{"compound": "amorphous Ga-Zn-O with Ga:Zn = 2:1", "system": "O atom (neighbours Ga at 1.87 Å (which has 4 O), Ga at 1.89 Å (4 O), Zn at 1.99 Å (4 O)), melt-quench model no. 8, without defects, 1 eV smearing, energy calibration from the experimental ZnO peak position", "method": "LAK with a full core hole on r2SCAN geometries", "remark": "such values missed their lab check; a learned potential made the glass", "O K-edge onset energy (σ = 0.25 Mb) [eV]": 532.57, "O K-edge absorption centroid position in the 528–548 eV window [eV]": 538.45, "O K-edge XAS peak position (1st of 2 peaks) [eV]": 534.1, "E_peak (O K-edge XAS, 2nd of 2 peaks) [eV]": 541.1}